Computed values

With PBEsol (partly with r2SCAN force constants) + T-matrix and Boltzmann transport, we obtain for Sb_Si in diamond cubic elemental silicon (net charge +1 per defect, number density 1 x 10^20/cm^3, scattering by free charge carriers excluded) (remark: the same calculation in r2SCAN missed its lab check on dopants that give free carriers) a kL (T = 200 K) of 90.5 W/(m K), a kL (T = 400 K) of 49.9 W/(m K) and a kL (T = 600 K) of 34.9 W/(m K).

With PBEsol (partly with r2SCAN force constants) + T-matrix and Boltzmann transport, we obtain for H_i in diamond (carbon) (net charge -1 per defect, number density 1 x 10^20/cm^3, scattering by free charge carriers excluded) (remark: the same calculation in r2SCAN missed its lab check on dopants that give free carriers; from a small supercell, whose images affect the defect strongly) a kL (T = 200 K) of 2200 W/(m K), a kL (T = 400 K) of 823 W/(m K) and a kL (T = 600 K) of 607 W/(m K).

With r2SCAN + T-matrix and Boltzmann transport, we obtain for Zn_Si in zinc-blende Ge0.5Si0.5 (ordered approximant, net defect charge -2 e, 1×10²⁶ defects/m³, e-ph scattering omitted) (remark: this method missed its lab check on dopants that give free carriers; the real, disordered material conducts heat much less well) a kL (T = 200 K) of 83.8 W/(m K), a kL (T = 400 K) of 47.2 W/(m K) and a kL (T = 600 K) of 34.6 W/(m K).

Calculations on C_Al in alpha-aluminum(III) oxide (R-3c, no. 167) (orientationally averaged, 1×10²⁰ cm⁻³ defects in the +1 charge state, C displaced from the lattice site on relaxation, without phonon–carrier scattering) with HSE06 (partly with r2SCAN force constants) + T-matrix and Boltzmann transport (remark: the same calculation in r2SCAN missed its lab check on dopants that give free carriers; the defect's scattering is probably a little low) yield a kL (T = 200 K) of 48.5 W/(m K), a kL (T = 400 K) of 21.3 W/(m K) and a kL (T = 600 K) of 14.4 W/(m K).